Calculated properties

With HSE06, we obtain for a substitutional phosphorus impurity at the aluminum site (P<sub>Al</sub>) in corundum (alumina) (ground-state configuration in each charge state) (remark: not checked against measurements) a relaxation volume ΔV<sub>rel</sub> of the -1 charge state, Fermi energy at the valence band edge of 10.3 Å3 and a defect relaxation volume in charge state -1 at E<sub>F</sub> = E<sub>CBM</sub> of 2.1 Å3.